Computed values

IrSF (space group P3m1, trigonal); r2SCAN shifted to the HSE06 gap+SOC; calculated onset above band gap: 0.68 eV; onset of direct absorption at 10 per μm: 2.83 eV; direct absorption at 589 nm: 0.00 per μm; efficiency of an ideal solar cell 0.5 μm thick by direct absorption: 6.7 %
Sc₁₃In₂ (space group P-1, triclinic); r²SCAN; mean Bader charge (Sc): 0.43 e; mean Bader charge (In): -2.41 e
RbCr₂F₇ (space group P2/m, monoclinic); r2SCAN+U shifted to the HSE06 gap; onset of direct absorption at 1 per μm: 5.25 eV; calculated onset above band gap: 0.11 eV; onset of direct absorption at 10 per μm: 6.80 eV; direct absorption at 589 nm: 0.00 per μm; efficiency of an ideal solar cell 0.5 μm thick by direct absorption: 0.0 %
V₄S₉Br₄ (space group P4/nmm, tetragonal); r2SCAN+rVV10; magnetic moment: 0.00 μB/atom
La₂Ni₃Ga₅ (space group Ibam, orthorhombic); r²SCAN; electrons per atom (filled shells, Ga 4s): 1.1; band centre from the Fermi level (filled shells, Ga 4s): -6.44 eV; electrons per atom (filled shells, Ga 4p): 2.2; band centre from the Fermi level (filled shells, Ga 4p): -2.95 eV
CuAu₆Sn (space group P4/mmm, tetragonal); r²SCAN; nearest neighbours (Au–Au): 2.81 Å; nearest neighbours (Cu–Au): 2.81 Å; nearest neighbours (Au–Sn): 2.95 Å
La₂Rh₄CuSn₃ (space group P-4m2, tetragonal); r²SCAN; unscreened plasma energy of free electrons: 3.41 eV; least unscreened plasma energy over polarisations: 2.47 eV; lowest plasmon: 13.31 eV; plasmonic quality −ε1/ε2 at 633 nm: 0.17; sunlight absorbed by an opaque piece: 42 %; daylight through a 10 nm film: 28 %
Sn2GeS4 (space group P21/m), 119Sn Mössbauer spectrum; r2SCAN+rVV10; mean isomer shift against CaSnO3 or SnO2: 3.63 mm/s
In₂(C₂O₄)(SeO₃)₂·4H₂O (space group P-1, triclinic); r2SCAN+rVV10; electron effective mass: 6.60 m_e
Ti₅RhSb₂ (space group I4/mcm, tetragonal); r²SCAN; largest spin moment within a sphere: 0.48 μB
LiGaUCl₆ (space group P-31c, trigonal); r2SCAN+U; energy above hull: 115 meV/atom; density: 3.43 g/cm³
C₄H₂O₄N₂ (space group P2₁/c, monoclinic); r2SCAN+rVV10; electron density of states mass: 3.4 m_e; effective density of conduction states at 300 K: 1.6e+20 per cm³; distance to the next conduction band: 0.08 eV; hole mass: 4.7 m_e; hole density of states mass: 8.8 m_e; effective density of valence states at 300 K: 6.5e+20 per cm³
Li₃CeY₂Te₆ (space group C2/m, monoclinic); r2SCAN+rVV10; electron effective mass: 0.51 m_e
smirnite (Bi₂O₂(TeO₃)); r2SCAN+rVV10; gap slope with pressure: -133 meV/GPa; calculated gap slope with log volume: 7.18 eV; calculated least direct gap slope with log volume: 7.18 eV; hydrostatic bulk modulus: 54.0 GPa
MgZrPd₂Bi₂ (space group I-42d, tetragonal); r²SCAN; reflectance (450 nm): 49 %; reflectance (550 nm): 49 %; reflectance (633 nm): 49 %; reflectance (650 nm): 49 %
CeH2CP2O6 (space group C2/m); r2SCAN+U shifted to the HSE06 gap; refractive index at 589 nm (at 21° from a): 1.89; refractive index at 589 nm (along b): 1.97; refractive index at 589 nm (at 44° from c): 2.02